Calculated properties

| Crystal | Symmetry | Case | Method | Remark | Result | measured |
|---|---|---|---|---|---|---|
| C15 ZrV2 | - | Mn-on-vanadium substitution (Mn_V), 1 in 16 | PBEsol | - | substitutional energy -0.99 eV | - |
| Bi3SbTe6 | Cm | atomically thin sheet, 1 layer | PBE0@PBE | - | electron affinity 3.83 eV | - |
| TiIrO4 | Cmmm | Cl substituting for O (next to 1 Ir and 2 Ti), 1 in 16 | PBE | - | mean density of states in a window of roughly ±0.4 eV centred on EF 0.356 states/eV per atom | - |
| 2H-NbS2 | P6_3/mmc | - | LDA (VWN) | - | calculated electronic band gap 0.00 eV | band gap = 0 eV (2H, a metal, no gap) |
| Ge2SSe | P21/m | sheet, 1 layer | optB86b-vdW | - | electron affinity 3.48 eV | - |
| Fe3ZnC | Pm-3m | - | PBEsol | - | mean density of states in a window of roughly ±0.4 eV centred on EF 0.868 states/eV per atom; spin polarization near the Fermi level -47.84 %; maximum site-projected spin moment 1.478 μB | - |
| CdZnO2 | P3m1 | Cu-on-Zn substitution (Cu_Zn), 1 in 9 | PBEsol | - | calculated E_LUMO − E_HOMO 0.000 eV | - |
| Cs4Ag3AuO4 | Fmm2 | - | PBEsol | - | average electron effective mass 0.37 m0 | - |
| In4AlPAs4 | R3m | - | r2SCAN | - | calculated min. direct gap 0.387 eV | - |
| GaAlP2 | P-4m2 | - | GFN1-xTB (tight binding) | - | average volume per atom 21.9 A^3/atom | - |
| MgZnSi2O6 | R3 | - | PBEsol | - | calculated electronic band gap 4.54 eV | - |
| HfZrBr8 | P2 | neutral Br vacancy (site 4 of 4), 30-atom cell | r2SCAN | - | total magnetic moment per cell 1 μB; maximum site-projected spin moment 0.286 μB | - |
| Ga4P3N | P-43m | - | PBEsol | - | mass density 4.552 g/cm^3; mean nearest-neighbour (NN) spacing 2.154 Å; unit-cell parameter a 5.202 Å; average distance from P to its 4 nearest neighbors 2.328 Å; average distance from N to its 4 nearest neighbors 2.049 Å | - |
| Zr3NbMo2N6 | Cm | - | LAK | doubtful: it includes the strain energy of another functional's geometry | ΔHf -1.12 eV atom⁻¹ | - |
| MnFe | Pm-3m | (1 1 0) facet, 5.9 Å film | PBEsol | doubtful | maximum site-projected spin moment 2.149 μB | - |
| FeSb2 | Pnnm | (1 1 0) facet, 8.6 Å film | WC | doubtful: it includes the strain energy of another functional's geometry | γ_surf 1.25 J/m² | - |